{"compound": "reaction Rh(EtCp)* → Rh(cyclo[C(CHCH3)CHCHCHCH])* + H* on Rh(111)", "method": "r²SCAN+rVV10//rev-vdW-DF2", "remark": "the same calculation in rev-vdW-DF2 missed its lab check; the slab's lower magnetic state isn't used", "activation barrier from the adsorbed reactant [eV]": 0.79}
{"compound": "the reaction CH2C(O)CHCCH* → CH2C(O)CHC* + CH* on Mo(110)", "method": "rev-vdW-DF2", "remark": "this method missed its lab check", "activation barrier from the adsorbed reactant [eV]": 0.91}
{"compound": "reaction Ru(dmbd)(CO)3* → Ru(dmbd)(CO)2* + CO* on Ru(10-11)", "system": "dmbd: 2,3-dimethylbutadiene", "method": "optB88-vdW//rev-vdW-DF2", "remark": "the same calculation in rev-vdW-DF2 missed its lab check; it probably has a faster way to split", "activation barrier from the adsorbed reactant [eV]": 0.01, "energy of the transition state relative to the gas-phase reactant [eV]": -4.16}